Calculated properties

With HSE06, we obtain for Pb at the As position (Pb$_\text{As}$) in a sheet of AsP$_3$ (1 in 12) (remark: doubtful) an ionization energy of 5.67 eV.
Calculations on the (010) surface of Mg2Zn3SSe4 (Imm2) (8.1 Å film) with LDA yield an ionization energy of 6.10 eV.
With LDA, we obtain for the (100) surface of KAuCl2 (#12) (d_slab = 8.1 Å) an ionization energy of 6.68 eV.
With PBEsol, we obtain for ordered CdS$_{0.4}$Te$_{0.6}$(100) (Imm2) (6.6 Å film) an ionization energy of 5.50 eV.
Calculations on ordered GaP$_{0.5}$As$_{0.5}$(100) (Pca2$_1$) (10.2 Å film) with r2SCAN yield an ionization energy of 5.22 eV.
With vdW-DF2, we obtain for a sheet of HgPtCl$_6$ (C2/m) (1 layer) an ionization energy of 6.72 eV.
With HSE06, we obtain for a sheet of HfSTe an ionization energy of 5.27 eV.
Calculations on a sheet of SnInS$_2$Br (P2$_1$/m) (1 layer) with LDA yield an ionization energy of 6.36 eV.